Computed values

pristine Cu(111), ordered monolayer of the sulfonic acid C12H26O3S (R-SO3H → RSO3* + ½ H2, R = dodecyl) by r²SCAN+rVV10 on rev-vdW-DF2 geometries (remark: this kind of calculation missed its lab check) -> molecular areal density of lowest energy per molecule (candidates 3.64, 4.55 and 5.21) 4.55 molecules/nm²
pristine Mo(110), ordered monolayer of the phosphonic acid C12H27O3P (R-PO(OH)2 → RPO3H* + ½ H2, R = dodecyl) by rev-vdW-DF2 (remark: this kind of calculation missed its lab check) -> molecular areal density of lowest energy per molecule (candidates 3.58, 4.09 and 4.77) 4.77 molecules/nm²